Simulation summary

HISS predicts that the (10-10) surface plane of Ag3 Ba2 In6 in P-62m, #189 (22.3 Å thick) has a computed energy gap of 0.00 eV.
AK13 gives Be1 Cd2 Mg3 S3 Te3 in Cm, #8 a computed energy gap of 2.83 eV.
HSE06+D3(BJ) predicts that an atomically thin sheet of ordered Hf0.5Ti0.5Te2 in P2/m, #10 (layer count 3) has a computed energy gap of 0.00 eV.
HISS+SOC gives an atomically thin sheet of I6 Li2 Se1 in R-3, #148 (layer count 2) a computed energy gap of 2.47 eV.
HSE06@PBE gives La4 O4 S3 Se1 in Cm, #8 a computed energy gap of 2.00 eV.
HSEsol predicts that Al2MoW4 in R-3m has a computed energy gap of 0.00 eV.
rev-vdW-DF2 gives the (110) surface plane of Bi4 Rh1 in P4/nbm, #125 (19.9 Å thick) a computed energy gap of 0.00 eV. When bulk Bi4 Rh1 (hexagonal) is measured, the band gap is 0 eV (a metal, no gap).
vdW-DF3-opt1 gives the (110) surface plane of Ag1 Bi3 Br2 O4 in Amm2, #38 (5.9 Å thick) a computed energy gap of 1.99 eV.
HSE06 hybrid DFT predicts that the (11-20) surface of Hf4AuGeN2 in P-6m2 (6.4 Å film) has a computed energy gap of 0.00 eV.
vdW-DF2 predicts that Lu1 Pt1 Sn1 in P-62m, #189 has a computed energy gap of 0.00 eV.
HSE06 hybrid DFT gives F6 Sr1 Zn2 in C2/m, #12 a computed energy gap of 6.89 eV.
HSE06 hybrid DFT predicts that As2 Cu2 P1 Sb1 Sn2 in P1, #1 has a computed energy gap of 0.00 eV.
r2SCAN meta-GGA predicts that the (0001) surface plane of Mo4 V1 W8 in R-3m, #166 (11.7 Å thick) has a computed energy gap of 0.00 eV.
TPSSh predicts that HfMoO5 in C2/c has a computed energy gap of 3.16 eV.
r2SCAN meta-GGA gives the (110) surface plane of Al4 Pt1 Rh3 in P4/mmm, #123 (6.2 Å thick) a computed energy gap of 0.00 eV.
HSE06 hybrid DFT predicts that the (110) surface of Zr4TiC5 in I4/mmm (9.2 Å film) has a computed energy gap of 0.00 eV.
HISS predicts that the (010) surface plane of Mo1 N3 Y1 in P21/m, #11 (7.3 Å thick) has a computed energy gap of 2.83 eV.
vdW-DF predicts that the (100) surface plane of Co3 Ni2 O8 in C2/m, #12 (13.3 Å thick) has a computed energy gap of 0.00 eV.
HISS gives the (11-20) surface plane of Al1 As1 In1 Sb1 in P3m1, #156 (8.6 Å thick) a computed energy gap of 2.04 eV.
PBEsol+DMFT gives Cd2 Cu1 O8 P2 in P-1, #2 a computed energy gap of 3.52 eV.
HISS gives the (10-10) surface plane of Co1 Nb1 P1 in P-62m, #189 (10.4 Å thick) a computed energy gap of 0.00 eV.
HSE06 hybrid DFT predicts that a (11-20) thin film of Ca1 Ga1 Rh1 Sr1 (approximately 11 Å thick, indexed in the ordered unit cell, with In on the outermost Ga sites) has a computed energy gap of 0.00 eV.
DFT (PBEsol) gives a (110) thin film of Ir1 Nb1 Ti1 V1 (roughly 13 Å in thickness, outermost Ir sites occupied by Ru) a computed energy gap of 0.00 eV.
mBEEF predicts that Au4 Ni1 in I4/m, #87 has a computed energy gap of 0.00 eV.